Calculated properties

Formula  Space group  Theory  Result
hexagonal Ca₅Sn₃  P6₃/mcm, #193  r2SCAN meta-GGA  unscreened free-electron (Drude) plasma energy 1.82 eV; lowest of the three principal unscreened plasma energies 1.26 eV; ħω of the lowest plasmon 11.11 eV; solar absorptance of an opaque sample 55 %; VLT (10 nm film) 29 %; spectral width of the hyperbolic regime 0.00 eV
cubic NbMn₄In  F4̄3m, #216  r2SCAN meta-GGA  unscreened free-electron (Drude) plasma energy 2.26 eV; ħω of the lowest plasmon 16.17 eV; LSPR quality factor −ε′/ε″ (λ = 633 nm) 0.18; solar absorptance of an opaque sample 38 %; VLT (10 nm film) 18 %; mean imaginary dielectric constant ε₂ due to interband transitions at wavelengths of 800 to 2500 nm 50